otherwise H-terminated Si(001)-(2×1), reaction GaCl3(g) → GaCl2* + Cl* (dissociative adsorption) at the two atoms of one dimer (bare Si and bare Si), in-plane supercell area 2.36 nm² by r2SCAN+rVV10 => zero-point vibrational contribution to the energy of reaction, with the separated reactants as the zero of energy and the product as the final state 0.04 eV